DFT results

rhombohedral Ba4Mn3HfO12 (space group #166) by r²SCAN+U => mean phonon frequency (Ba) 105 cm-1, mean phonon frequency (Mn) 343 cm-1, mean phonon frequency (Hf) 164 cm-1, mean phonon frequency (O) 413 cm-1
orthorhombic Ba2ScAlS5 (space group #36) by r²SCAN+rVV10 => isochoric specific heat at 298 K 0.402 J/(g K)
monoclinic Ge3AsP2 (space group #12), at T = 600 K by r²SCAN+rVV10 => lattice thermal conductivity within one 100 nm grain (a) 1.7 W/(m K), lattice thermal conductivity within one 100 nm grain (b) 11 W/(m K), lattice thermal conductivity within one 100 nm grain (c) 2.5 W/(m K)
tetragonal YTiGe (space group #139) by r2SCAN => vibrational free energy (50 K) 30 meV/atom, vibrational free energy (100 K) 27 meV/atom, vibrational free energy (200 K) 9 meV/atom, vibrational free energy (298 K) -19 meV/atom, vibrational free energy (600 K) -151 meV/atom, vibrational free energy (1000 K) -385 meV/atom
rhombohedral CdGa4As4Se (space group #160) by HSE06 with spin–orbit coupling => undoped Seebeck coefficient (600 K) -695 μV/K, undoped Seebeck coefficient (900 K) -477 μV/K
tetragonal BaBiSe2F (space group #129) by HSE06 with spin–orbit coupling => undoped conductivity over relaxation time (300 K) 0.00031 ×10¹⁸ per Ω m s, undoped conductivity over relaxation time (600 K) 0.11 ×10¹⁸ per Ω m s, undoped conductivity over relaxation time (900 K) 0.96 ×10¹⁸ per Ω m s
cubic SrY2O4 (space group #227) by r2SCAN => highest phonon frequency 569 cm-1, highest longitudinal phonon frequency at gamma 569 cm-1, mean phonon frequency 294 cm-1, Debye temperature of the mean phonon frequency 563 K, widest phonon gap 53 cm-1, zero point energy 54.6 meV/atom; vs observed: SrY2O4 (Pnma): Debye temperature = 471 K (ceramic, from elastic constants, ultrasonic pulse-echo)
LiBeBO3 (space group P-1), electrons by HSE06 with spin–orbit coupling => Seebeck coefficient at 900 K (doping 1e+18 per cm³) -602 μV/K, Seebeck coefficient at 900 K (doping 1e+19 per cm³) -405 μV/K, Seebeck coefficient at 900 K (doping 1e+20 per cm³) -220 μV/K, Seebeck coefficient at 900 K (doping 1e+21 per cm³) -103 μV/K
antipovite (Cu5O2(PO4)2) by r2SCAN => vibrational free energy (50 K) 79 meV/atom, vibrational free energy (100 K) 77 meV/atom, vibrational free energy (200 K) 68 meV/atom, vibrational free energy (298 K) 51 meV/atom, vibrational free energy (600 K) -32 meV/atom, vibrational free energy (1000 K) -196 meV/atom
rhombohedral K2Zr(IO3)6 (space group #148), at T = 600 K by r2SCAN => cubic forces at classical thermal displacements percent of harmonic 22, four phonon percent of heat carrying phonons scattering 19, tunnelling percent of conductivity 57
monoclinic CaSnS2 (space group #11), holes by r²SCAN with spin–orbit coupling (remark: The undoped crystal's own electrons and holes change the coefficient by 10 μV/K or more up to 10¹⁸ per cm³ at 900 K, and the second set's often at heavier doping and lower temperature too. Those values hang on the gap, and on giving electrons and holes the same relaxation time. r2SCAN usually makes a gap too narrow. HSE06 gives these bands a gap of 0.81 eV) => Seebeck coefficient at 900 K (doping 1e+18 per cm³) 337 μV/K, Seebeck coefficient at 900 K (doping 1e+19 per cm³) 286 μV/K, Seebeck coefficient at 900 K (doping 1e+20 per cm³) 124 μV/K
Sr(AsF6)2 (space group I-42d) by r2SCAN => powder d 0.01 pm/V, largest d with pump and harmonic polarised alike 0.01 pm/V, Miller ratio 0.019 pm/V